Calculations on monoclinic BaPtAuBi₂ (P2₁/m, no. 11) with DFT (PBEsol) yield a ΔHf of -0.61 eV/atom.
Calculations on rhombohedral Nb₃Mo₃Pt₂ (R32, no. 155) with GAM (remark: doubtful: it includes the strain energy of another functional's geometry) yield a ΔHf of -0.16 eV/atom.
Calculations on MoPt3Pd3 (P63/m) with optB88-vdW (remark: doubtful: it includes the strain energy of another functional's geometry) yield a ΔHf of -0.18 eV/atom.
Calculations on monoclinic ScTiAs₂ (C2/m, no. 12) with BEEF-vdW (remark: doubtful: it includes the strain energy of another functional's geometry) yield a ΔHf of -1.05 eV/atom.
Calculations on cubic ScTaRuFe (F-43m, no. 216) with DFT (PBEsol) yield a ΔHf of -0.40 eV/atom.
Calculations on Cu2HgGeS2Te2 (Fmm2) with DFT (PBEsol) yield a ΔHf of -0.17 eV/atom.
Calculations on triclinic Pt₂I₃Br₂Cl (P1, no. 1) with DFT (PBEsol) yield a ΔHf of -0.40 eV/atom.
Calculations on tetragonal RhPtNi₂Ge₂ (P4mm, no. 99) with DFT (PBEsol) yield a ΔHf of -0.45 eV/atom.
With r2SCAN+SOC, we obtain for rhombohedral TiTaZnC (R3m, no. 160) (remark: doubtful: it includes the strain energy of another functional's geometry) a ΔHf of -0.55 eV/atom.
With DFT-LDA, we obtain for triclinic Mg₄ZnSTe₂Se₂ (P1, no. 1) (remark: doubtful: it includes the strain energy of another functional's geometry) a ΔHf of -0.99 eV/atom.
Calculations on orthorhombic RaSr₃S₄ (Cmmm, no. 65) with r2SCAN+rVV10 yield a ΔHf of -2.44 eV/atom.
Calculations on trigonal ZnIn₂Se₄ (P3m1, no. 156) with rVV10 yield a ΔHf of -0.49 eV/atom.
Calculations on tetragonal Cs₂I₃BrF₂ (I4mm, no. 107) with HSE06 hybrid DFT yield a ΔHf of -1.47 eV/atom.
With r2SCAN+rVV10, we obtain for a sheet of CoTeBr (C2/m) (1 layer) a ΔHf of -0.35 eV/atom.
With r2SCAN meta-GGA, we obtain for triclinic Hf₂NbWC₃ (P-1, no. 2) a ΔHf of -0.79 eV/atom.
With PET-MAD-S 1.6 (machine-learned potential), we obtain for cubic CaZnSn (F-43m, no. 216) a ΔHf of -0.53 eV/atom.
With r2SCAN meta-GGA, we obtain for trigonal Ti₆N₂O (P-31m, no. 162) a ΔHf of -1.63 eV/atom.
With DFT (PBEsol), we obtain for tetragonal Nb₂VAu₂ (I4/mmm, no. 139) a ΔHf of -0.14 eV/atom.
With r2SCAN+D3(BJ), we obtain for trigonal ordered HfSe₀.₅Te₁.₅ (P-3m1, no. 164) a ΔHf of -1.12 eV/atom.
With r2SCAN+rVV10, we obtain for monoclinic Mn₂Fe (C2/c, no. 15) (remark: doubtful: it includes the strain energy of another functional's geometry) a ΔHf of 0.49 eV/atom.
Calculations on tetragonal LaPd₆Te₂ (I4mm, no. 107) with HSE06 hybrid DFT (remark: doubtful: it includes the strain energy of another functional's geometry) yield a ΔHf of -0.72 eV/atom.
Calculations on monoclinic W₃MoSe₄Te₄ (Pm, no. 6) with optB88-vdW yield a ΔHf of -0.29 eV/atom.
With HSE06 hybrid DFT, we obtain for orthorhombic Cu₆BiSbSe₈ (Amm2, no. 38) (remark: doubtful: it includes the strain energy of another functional's geometry) a ΔHf of -0.17 eV/atom.
Calculations on trigonal Cs₂LiIrBr₆ (P-3m1, no. 164) with HSE06 hybrid DFT yield a ΔHf of -1.40 eV/atom.
With DFT (PBEsol), we obtain for ScPtNiGa (P-6m2) a ΔHf of -0.82 eV/atom.
Calculations on trigonal Ba₂NiF₆ (P-3m1, no. 164) with SCAN+rVV10 yield a ΔHf of -3.67 eV/atom.
With vdW-DF3-opt2, we obtain for orthorhombic MgPb₂SSe₂ (Imm2, no. 44) (remark: doubtful: it includes the strain energy of another functional's geometry) a ΔHf of -0.83 eV/atom.
With DFT (PBEsol), we obtain for RbK2SnSb3 (Cm) a ΔHf of -0.37 eV/atom.
Calculations on orthorhombic LaIn₂S₄ (Cmmm, no. 65) with DFT (PBEsol) yield a ΔHf of -0.99 eV/atom.
With PET-OMat-S (machine-learned potential), we obtain for monoclinic Sc₂IrNi₂Pt (C2/m, no. 12) a ΔHf of -0.76 eV/atom.
Calculations on hexagonal U₃O₈ with DFT (PBEsol) yield a ΔHf of -3.15 eV/atom. Experimentally, U3O8 (orthorhombic, Amm2) has a formation enthalpy of -3574.8 kJ/mol (298 K).
With MACE-MPA-0 (machine-learned potential), we obtain for trigonal NbCrW₂Os₁₂ (P3m1, no. 156) a ΔHf of -0.05 eV/atom.